With PBEsol (partly with r²SCAN force constants) + T-matrix and Boltzmann transport, we obtain for the Au_In defect in GaInO4Zn (space group R3m) (ordered host, 1×10²⁰ defects per cm³ in charge state 0) (remark: the same calculation in r2SCAN missed its lab check; the real, disordered material conducts heat much less well) an average phonon-defect relaxation rate 1/τ at 0.5 THz, mass mismatch only of 0.0093 ns⁻¹, an average phonon-defect relaxation rate 1/τ at 1 THz, mass mismatch only of 0.17 ns⁻¹, an average phonon-defect relaxation rate 1/τ at 1.5 THz, mass mismatch only of 1.2 ns⁻¹, an average phonon-defect relaxation rate 1/τ at 2 THz, mass mismatch only of 20 ns⁻¹, an average phonon-defect relaxation rate 1/τ at 3 THz, mass mismatch only of 20 ns⁻¹ and an average phonon-defect relaxation rate 1/τ at 4 THz, mass mismatch only of 24 ns⁻¹.